Formula & Symmetry & System & Functional & Remark & Lowest phonon resonance frequency (sharp or broad resonance) in the scattering phase shifts [THz] \\
\hline
zincblende AsIn & - & O(As) defect, charge state +1 & r²SCAN + T-matrix & not checked against measurements; the defect's scattering is probably a little low; a charged defect's resonance can depend on the cell's size; the host's gap nearly or wholly closes in this functional; rough, as an atom is too loosely held to be harmonic & 0.66 \\
wurtzite AlN & - & Y(Al) defect, uncharged & PBEsol (partly with r²SCAN force constants) + T-matrix & not checked against measurements & 3.6 \\
wurtzite ZnO & P63mc & Li on Zn's site, charge -1 & r²SCAN + T-matrix & not checked against measurements; the defect's scattering is probably a little low; a charged defect's resonance can depend on the cell's size & 5.5 \\
rocksalt MgO & - & Nb(Mg) defect, neutral charge state, spin magnetic moment 3 μ_B & r²SCAN + T-matrix & not checked against measurements; leaves out scattering by the defect's spin or reorientation & 6.2 \\
diamond cubic Si & Fd-3m & interstitial Al, charge +1 & HSE06 (partly with r²SCAN force constants) + T-matrix & not checked against measurements; from a small supercell, whose images affect the defect strongly & 7.1 \\
C & Fd-3m & Mo on C's site, charge +2, Mo relaxed off the site & PBEsol (partly with r²SCAN force constants) + T-matrix & not checked against measurements; from a small supercell, whose images affect the defect strongly & 7.3 \\